Computed values

* AgAs2In3S2 (#115): rSCAN volume 26.4 Å³ per atom
* ScHfNbO6 (P-31c): r²SCAN volume 12.1 Å³ per atom
* Ca2F2Li2SeTe (#99): HSE volume 18.5 Å³ per atom
* Cd2Hg2STe3 (#160): Stillinger-Weber (force field) volume 31.4 Å³ per atom